DFT results

MgPo31Tb32 (Pm-3m)
functional: r2SCAN+rVV10
crystal density: 9.60 g cm⁻³
energy relative to competing phases: 66 meV per atom
electronic DOS g(EF): 0.56 per eV per atom

BaNi2Al9 (P6/mmm), (0001) surface, no spin
functional: r2SCAN
surface energy: 1.07 J/m2

O4SiZn2 (Pbca), As_Si
functional: r2SCAN, against HSE06's band edges
donor transition level below the conduction band minimum: 1.13 eV
energy separation between the deepest defect level and the nearest band edge: 1.13 eV

AgCdCuSe4Sn (I-4)
functional: HSE06
net magnetic moment μ: 0.00 μB/atom

HgSe2Y3 (P-3m1)
functional: r2SCAN+rVV10
crystal density: 6.92 g cm⁻³
energy relative to competing phases: 22 meV per atom
cohesive energy: 4.77 eV per atom
electronic DOS g(EF): 0.41 per eV per atom

I2PbY2 (R-3m)
functional: HSE06
calculated direct band gap: 0.98 eV

GaAl7O12 (R-3), Zn on Ga's site
functional: the study of a defect in DD-RSH-CAM (with r2SCAN's lattice and size correction)
DD-RSH-CAM donor ionization energy: 7.47 eV
acceptor charge transition level (CTL) of the defect above EV in DD-RSH-CAM: 2.36 eV
min(ET − EV, EC − ET) for the deepest defect level in DD-RSH-CAM: 2.36 eV

O4ScTa (C2/m)
functional: HSE06
calculated direct band gap: 5.81 eV
calculated band gap with SOC: 5.24 eV

FeMn3P4 (Pm)
functional: r2SCAN
crystal density: 5.93 g cm⁻³
energy relative to competing phases: 4 meV per atom
cohesive energy: 4.01 eV per atom
electronic DOS g(EF): 0.36 per eV per atom

Al2NdNi (Cmcm)
functional: r2SCAN, from the Fermi surface
average plasma frequency: 3.74 eV

Al2Se2Te (I41md), (110)-oriented surface
functional: r2SCAN
surface energy: 0.42 J/m2

Co23Rh24CdAs24 (Pm)
functional: r2SCAN
volume per atom: 13.1 Å^3/atom

Fe6InN2Zn (C2/m)
functional: r2SCAN+rVV10
crystal density: 7.86 g cm⁻³
energy relative to competing phases: 43 meV per atom
cohesive energy: 4.40 eV per atom
electronic DOS g(EF): 0.58 per eV per atom

Ag2Ga9Sr3 (Immm)
functional: r2SCAN
modulus of rigidity: 38 GPa
E-modulus: 93 GPa

Ga6Sc5Zr5 (Amm2), (110)-oriented surface
functional: r2SCAN
surface energy: 1.55 J/m2

ScRhGe (Pnma), (210) surface
functional: r2SCAN
E_vac − EF: 4.25 eV

Ta5W3 (P4/mmm)
functional: r2SCAN+rVV10
net magnetic moment μ: 0.00 μB/atom

BCu8Nb4O32Sr8Y3 (P1)
functional: r2SCAN+U
net magnetic moment μ: 0.00 μB/atom

HgAl2S4 (I-4)
functional: HSE06
calculated direct band gap: 3.23 eV
calculated band gap with SOC: 3.13 eV

MgTe3Zn2 (Cc)
functional: QSGW with the vertex
vertex-corrected QSGW band gap: 3.13 eV
Eg^dir (QSGW + vertex): 3.13 eV

stannite-type Cu2GeTe4Zn
functional: r2SCAN
volume per atom: 27.2 Å^3/atom

Rb24MgCd7I40 (I-4m2)
functional: HSEsol
net magnetic moment μ: 0.00 μB/atom

NiO3Si (C2/c)
functional: r2SCAN+U, without spin-orbit coupling, averaged at 300 K, over all directions
average hole effective mass: 3.22 m_0

Bi16O48SbSc15 (R3)
functional: r2SCANh
ΔHf: -2.44 eV per atom